cubic BAs in F-43m, +1.8% shear strain between [110] and [001] / M05-2X / calculated E_gap 3.8 eV; vs expt.: unstrained BAs (cubic, F-43m): band gap = 1.81 eV
MgZn4HgSe4Te2 in Cm / DFT (r2SCAN) / electron effective mass m* 0.12 m_e
Zr2Ta3Ir in R-3m / rev-vdW-DF2 / density of states N(E) averaged over approximately EF ± 0.2 eV 0.494 states/eV per atom
KZnP in P6_3/mmc / TM / formation energy from the elements -0.4 eV per atom
Bi2S3 in C2/m / optB86b-vdW / formation energy from the elements -0.5 eV per atom; vs expt.: Bi2S3 (bismuthinite, Pnma): formation enthalpy = -143.1 kJ/mol
YTiInAl in P4mm / WC (remark: not the ground state) / calculated E_gap 0.0 eV
Sc2HfN in Immm / hybrid DFT (HSE06) / calculated E_gap 0.0 eV
Ga2AlNP2 in I-4m2, -3% [001] uniaxial strain / DFT (PBEsol) / E(ε) − E(0) 4.749 meV atom⁻¹ / σ (uniaxial, tension positive) -2.858 GPa
Mn2FeIn in F-43m / hybrid DFT (HSE06) (remark: not the ground state; doubtful) / formation energy from the elements 0.1 eV per atom
VFeB2 in Amm2, P = 10 GPa / DFT (PBEsol) / density of states N(E) averaged over approximately EF ± 0.2 eV 0.537 states/eV per atom / average band velocity magnitude at EF 3.220 10⁵ m/s / spin polarization ratio near the Fermi energy -12.11 % / maximum atom-resolved spin moment 1.447 μB
Pt4Au in C2/m / hybrid DFT (HSE06) / atomic volume 16 A^3/atom
K2SeI4 in I4/mmm, +3.38% shear, axes [001] and [110] / DFT (r2SCAN) / static relative permittivity 8
Rb2SrCd2O4 in C2/m / DFT (PBEsol) / ΘD (elastic) 269.1 K
Sc2Te3 in C2/c, P = 2 GPa / DFT (PBEsol) (remark: without LO-TO splitting) / highest phonon wavenumber at q = 0 (without LO–TO splitting) 261 cm-1
NiCu3Ag2 in P-3m1, uniaxial [0001] strain of +2%, laterally clamped / DFT (PBEsol) (remark: without LO-TO splitting) / highest phonon wavenumber at q = 0 (without LO–TO splitting) 258 cm-1
LaAuGa2 in R-3m / DFT (PBEsol) / lowest ω_opt(Γ) (< 0 if imaginary) 74.65 cm-1
MgBi2O6 in P-31m / EV93 (remark: doubtful) / reciprocal of the direction-averaged inverse hole effective mass 4.274 m_e
W5TiN6 in P-6m2 / hybrid DFT (HSE06) / calculated E_gap 0.0 eV
PbSnTe2 in R3m, -1.2% [1-100] uniaxial strain / DFT (PBEsol) / atomic volume 33 A^3/atom
NbMo4Pt2Ru in P-4m2 / MACE-MPA-0 (machine-learned potential) / lowest ω_opt(Γ) (< 0 if imaginary) 59.35 cm-1
CaLaAg2 in Fm-3m / PET-OMAD-S (machine-learned potential) (remark: without LO-TO splitting) / highest phonon wavenumber at q = 0 (without LO–TO splitting) 161 cm-1
NbNiCu2 in P4mm / DFT (r2SCAN) / density 9.034 g/cc / nearest-neighbor distance averaged over all atoms 2.501 Å / a 2.753 Å / unit-cell edge length c 6.761 Å / average distance from the Nb site to its 12 nearest neighbors 2.723 Å
B5N2P2Sb in R3m / DFT (PBEsol) (remark: without LO-TO splitting) / highest phonon wavenumber at q = 0 (without LO–TO splitting) 1019 cm-1
Ca2Co3Pt in R-3m / DFT (PBEsol) / bulk modulus 112 GPa
CuNiIn3 in P3m1 / TM / density of states N(E) averaged over approximately EF ± 0.2 eV 0.207 states/eV per atom
Mn3Ga in Fm-3m / DFT (LDA) (remark: not the ground state) / net magnetization 1.6 Bohr magnetons per atom; vs expt.: Mn3Ga (cubic D0_3, Fm-3m): saturation moment per atom = 0.133 μB (film, 300 K, on V-buffered MgO, possible atomic disorder)
zinc-blende BeSe in F-43m, at 20 GPa / DFT (PBEsol) / static relative permittivity 7
Li4AgCl5 in R3m, +2% [1-100] uniaxial strain / GW (G0W0 from PBEsol) / calculated E_gap 4.9 eV
Zr3TaNi2 in Fmm2 / HSEsol / calculated E_gap 0.0 eV
Si5Ge3 in P-43m / TPSS (remark: doubtful: it includes the strain energy of another functional's geometry) / ΔE_mix vs. Fd-3m Ge and Fd-3m Si 31.52 meV atom⁻¹
CaSe2 in C2/c / r2SCAN+D3(BJ)-ATM (remark: doubtful) / average electronic part of the relative permittivity 12.71 / direction-averaged n(0) 3.566
VPd7 in I4/mmm / DFT (PBEsol) / formation energy from the elements -0.2 eV per atom